DFT results

With DFT (PBEsol), we obtain for Pb$_{2}$Mo (space group P6$_{4}$22, #181) (under uniaxial strain of -2.25% in the [1-100] direction, other dimensions fixed) a strain energy per atom of 6.059 meV per atom and a uniaxial stress σ (positive in tension) of -3.962 GPa. With CHGNet 0.3.0+D3(BJ) (machine-learned potential), we obtain for wurtzite H$_{4}$NF (shear strain of +4.5% between the [1-100] and [0001] directions) a strain energy per atom of 0.151 meV per atom and a shear stress τ of 0.127 GPa. Calculations on ordered Na$_{0.75}$Li$_{0.25}$S (space group P-6m2, #187) (uniaxially strained by -1% along [0001]) with DFT (PBEsol) yield a strain energy per atom of 0.359 meV per atom and a uniaxial stress σ (positive in tension) of -0.500 GPa. Calculations on ordered PbCdS$_{1.75}$Se$_{0.25}$ (space group Cm, #8) (uniaxially strained by -1.2% along [001]) with DFT (PBEsol) yield a strain energy per atom of 0.359 meV per atom and a uniaxial stress σ (positive in tension) of -0.289 GPa. Calculations on BiSnAu$_{10}$ (space group C2, #5) (uniaxially strained by -0.8% along [100]) with MACE-MPA-0 (machine-learned potential) yield a strain energy per atom of 0.121 meV per atom and a uniaxial stress σ (positive in tension) of -0.248 GPa. Calculations on BiNaS$_{2}$ (space group R-3m, #166) (under uniaxial strain of +3% in the [11-20] direction, other dimensions fixed) with DFT (PBEsol) yield a strain energy per atom of 5.604 meV per atom and a uniaxial stress σ (positive in tension) of 2.546 GPa. With PET-OMat-S (machine-learned potential), we obtain for Al$_{2}$Cu$_{3}$Ni$_{2}$ (space group R3m, #160) (-3% equibiaxial strain in (0001)) a strain energy per atom of 18.03 meV per atom and an average in-plane stress (tensile positive) of -8.279 GPa. Calculations on In$_{6}$PAs$_{4}$Sb (space group R3, #146) (uniaxially strained by -1% along [1-100]) with DFT (PBE) yield a strain energy per atom of 0.613 meV per atom and a uniaxial stress σ (positive in tension) of -0.632 GPa. Calculations on orthorhombic MgGeN$_{2}$ (space group Pna2$_{1}$, #33) (uniaxially strained by +1.5% along [001]) with SevenNet-l3i5 (machine-learned potential) yield a strain energy per atom of 1.968 meV per atom and a uniaxial stress σ (positive in tension) of 3.508 GPa. With Stillinger-Weber (force field), we obtain for ordered ZnS$_{0.5}$Se$_{0.5}$ (space group P3m1, #156) (+1% equibiaxial strain in (0001)) a strain energy per atom of 1.765 meV per atom and an average in-plane stress (tensile positive) of 1.318 GPa. Calculations on ordered W$_{0.5}$Mo$_{0.5}$S$_{1.5}$Te$_{0.5}$ (space group P3m1, #156) (+3% equibiaxial strain in (0001)) with PBE+D3(BJ) yield a strain energy per atom of 25.08 meV per atom and an average in-plane stress (tensile positive) of 6.887 GPa. Calculations on VP$_{2}$O$_{7}$ (space group P2$_{1}$, #4) (-2.4% equibiaxial strain in (100)) with SevenNet-0 (machine-learned potential) yield a strain energy per atom of 5.549 meV per atom and an average in-plane stress (tensile positive) of -2.819 GPa. Calculations on Pt2Ni3Cu5 (space group C2/m) (-3% uniaxial strain along [100]) with PET-OMat-S (machine-learned potential) yield a strain energy per atom of 7.721 meV per atom and a uniaxial stress σ (positive in tension) of -6.657 GPa. Calculations on Hf2Nb2CrN5 (space group R3m) (-4.5% biaxial strain in the (0001) plane, other dimensions held) with SevenNet-0 (machine-learned potential) yield a strain energy per atom of 78.82 meV per atom and an average in-plane stress (tensile positive) of -27.14 GPa. Calculations on ordered Ga$_{0.5}$In$_{0.5}$As$_{0.5}$Sb$_{0.5}$ (space group R3m, #160) (under uniaxial strain of +4.5% in the [0001] direction, other dimensions fixed) with DFT-LDA yield a strain energy per atom of 18.22 meV per atom and a uniaxial stress σ (positive in tension) of 4.602 GPa. With WC, we obtain for Y$_{2}$O$_{3}$ (space group R-3c, #167) (-1.6% equibiaxial strain in (11-20)) a strain energy per atom of 5.144 meV per atom and an average in-plane stress (tensile positive) of -3.633 GPa.